First-principles data

compound & symmetry & system & theory & remark & CBM depth below vacuum [eV] & experimental value \\
\hline
alpha-molybdenum trichloride & C2/m & isolated sheet, 1 layer & DFT (LDA) & doubtful & 5.28 & - \\
AlGa2AsSb2 & Imm2 & (100)-oriented surface, 8.6 Å film & SCAN & - & 4.26 & - \\
Ga3PAs2 & Imm2 & (100)-oriented surface, 8.0 Å film & revPBE & - & 3.71 & - \\
Mg2SnO4 (magnesium orthostannate) & Pbam & (100)-oriented surface, 13.0 Å film & DFT-HSE06 & - & 4.41 & - \\
SnSSe & P6_3mc & isolated sheet, 4 layers & optB86b-vdW & doubtful & 6.04 & - \\
Zn3Cd2MgO6 & C2 & (100)-oriented surface, 10.1 Å film & DFT-PBE & - & 4.69 & - \\
orthorhombic antimony triselenide & Pnma & isolated sheet, 2 layers & HSE06@PBE & - & 4.10 & Sb2Se3 (Pnma): electron affinity 4.15 eV \\
NaBiS2 (sodium bismuth sulfide) & Fdd2 & (010)-oriented surface, 8.7 Å film & DFT-PBEsol & - & 3.94 & - \\
zinc-blende CdS & F-43m & (110) surface, 8.3 Å film & WC & - & 4.11 & CdS (P63mc): electron affinity 4.5 eV \\
hexagonal LaCl3 & P63/m & (0001) surface, 4.4 Å film & PW91 & - & 3.62 & - \\
Zr2N2ClBr & R3m & isolated sheet, 2 layers & DFT (LDA) & doubtful & 5.39 & - \\
GaS (gallium(II) sulfide) & R-3m & isolated sheet, 1 layer & DFT-HSE06 & - & 3.35 & - \\
HfNiSi & F-43m & (110) surface, 8.1 Å film & DFT-PBE & - & 3.89 & - \\
2H-WTe2 & P63/mmc & sheet, 4 layers & HSE06@PBE & - & 3.45 & - \\
K4HfCS6 & Imm2 & (010) surface, 11.3 Å film & HSE06@PBE & - & 2.70 & - \\
Ga2CaP2 & P6_3/mmc & (11-20)-oriented surface, 7.7 Å film & HSEsol & - & 3.41 & - \\
stishovite (silicon dioxide) & P4_2/mnm & (001)-oriented surface, 4.0 Å film & DFT-HSE06 & - & 4.18 & SiO2 (amorphous): electron affinity 0.9 eV (300 K, approximate) \\
rhombohedral indium(III) oxide & - & (0001)-oriented surface, 7.3 Å film & HSE06@PBE & - & 4.67 & In2O3 (Ia-3): electron affinity 4.5 eV \\
wurtzite aluminum antimonide & - & (10-10)-oriented surface, 7.5 Å film & PBE0@PBE & - & 3.23 & AlSb (zincblende, F-43m): electron affinity 3.65 eV \\
K2Sn2AsSb & P3m1 & (11-20) surface, 4.3 Å film & PBE0@PBE & - & 1.95 & - \\
ZnCd2Te3 & P3m1 & (11-20)-oriented surface, 6.8 Å film & HSE06@PBE & - & 3.55 & - \\
MoW2S4Se2 & Cm & isolated sheet, 2 layers & HSE06@PBE & doubtful & 4.10 & - \\
pyrite-type CdSe2 & - & (001)-oriented surface, 13.5 Å film & DFT-r2SCAN & - & 4.24 & - \\
SrZrO2 & R3m & (11-20) surface, 5.4 Å film & DFT-PBEsol & - & 2.71 & - \\
BiSbSeS2 & - & isolated sheet & PBE+D3(BJ) & - & 5.11 & - \\
Ga2SeS & P-3m1 & isolated sheet, 4 layers & PBEsol+D3(BJ) & - & 3.89 & - \\
KSbO2 & C2/c & (001)-oriented surface, 9.2 Å film & LAK & - & 2.21 & - \\
rhombohedral yttrium oxyfluoride & - & (0001)-oriented surface, 12.5 Å film & HSE06@PBE & - & 1.26 & - \\
cubic boron phosphide & - & (110)-oriented surface, 9.6 Å film & DFT-HSE06 & - & 4.76 & - \\
HgCdS2 & R3m & (11-20)-oriented surface, 8.3 Å film & DFT-PBEsol & - & 4.66 & - \\
AlGaSb2 & R3m & (11-20)-oriented surface, 6.6 Å film & RPBE & - & 4.57 & - \\
Cd5SSe4 & R3m & (11-20) surface, 4.3 Å film & DFT-PBE & - & 3.89 & - \\